Computed values

With HSE06 hybrid DFT, we obtain for a chemically disordered alloy of PbSe0.743Po0.257 (space group Fm-3m) a calculated band gap of 0.70 eV.
With r²SCAN with HSE06 band edges, we obtain for K on Ba's site in Ba3ZnPtO6 (space group R-3c) (remark: further charges may be stable) a unpaired electrons (charge 0) of 1 and a unpaired electrons (charge -1) of 0.00.
With r2SCAN meta-GGA, we obtain for a self-trapped hole polaron in gamma-BiB3O6 (space group P2_1/c) a trapping energy of 0.61 eV, a level above valence band of 1.77 eV, a distortion energy of 1.16 eV and a hopping barrier of 0.29 eV.
With HSE06 hybrid DFT, we obtain for a C dopant on a N site complexed with a B monovacancy in hexagonal BN (remark: C_N–v_B(-3) may not be converged; C_N–v_B can rearrange into a lower defect; shallow levels aren't counted) a lowest stable charge of -3 e.
With r2SCAN meta-GGA, we obtain for Ti8ON7 (311) (space group Fm-3m) (top layer 2 Ti (out of 3 Ti), then 4 N) a work function of 2.87 eV.
With r2SCAN meta-GGA, we obtain for the (201) surface of YGa6 (space group P4/nbm) (ending in Ga over Ga and YGa2) a work function of 4.22 eV.
With r2SCAN meta-GGA, we obtain for MgMo3S4 (001) (space group P-1) (top layer MgS, then S) an outer atoms move out from slab middle (S) of -0.04 Å and an outer atoms move out from slab middle (Mg) of -1.71 Å.
Calculations on Se on Zn's site in CdZn4Se5 (space group I-4m2) (site 4e at 0 0 0.2) with r²SCAN with HSE06 band edges (remark: further charges may be stable) yield a unpaired electrons (charge +2) of 0.00, a unpaired electrons (charge +1) of 1, a unpaired electrons (charge 0) of 0.00 and a unpaired electrons (charge -2) of 0.00.